## Co2Hf3Si3 [Cmcm, orthorhombic]
r²SCAN+rVV10 results
enthalpy of formation: -0.84 eV per atom

## CdZn3Se2Te2 [Cmm2]
PBEsol results
remark: doubtful: it includes the strain energy of another functional's geometry
enthalpy of formation: -0.48 eV per atom

## ZrHf2S4Te2 [C2/m, monoclinic]
PET-OMAD-S+D3(BJ) (machine-learned potential) results
enthalpy of formation: -1.40 eV per atom

## GaIn2Se3 [Cm, monoclinic], nanosheet, 1L nanosheet
PBE+D3(BJ) results
enthalpy of formation: -0.43 eV per atom

## Ge2BiSb3Te8 [Pm, monoclinic], nanosheet, 1L nanosheet
rev-vdW-DF2 results
enthalpy of formation: -0.07 eV per atom

## NbBiSn2O6 [R3, rhombohedral], nanosheet, 1L nanosheet
rev-vdW-DF2 results
enthalpy of formation: -1.81 eV per atom

## Si3GeC2O4 [C2]
r²SCAN+D3(BJ) results
enthalpy of formation: -1.52 eV per atom

## AlIn2P2As [P3m1, trigonal]
LDA results
remark: doubtful: it includes the strain energy of another functional's geometry
enthalpy of formation: -0.29 eV per atom

## NbSi3C4 [P3m1]
PBEsol results
enthalpy of formation: -0.05 eV per atom

## Pt3W [I4/mmm, tetragonal]
LDA results
remark: doubtful: it includes the strain energy of another functional's geometry
enthalpy of formation: -0.24 eV per atom

## Ir2B3 [C2/m, monoclinic]
PET-MAD-S 1.6 (machine-learned potential) results
enthalpy of formation: -0.08 eV per atom

## SnZrSe4 [P2/m, monoclinic], nanosheet, 1L nanosheet
MACE-MPA-0 (machine-learned potential) results
remark: doubtful: it includes the strain energy of another functional's geometry
enthalpy of formation: -0.80 eV per atom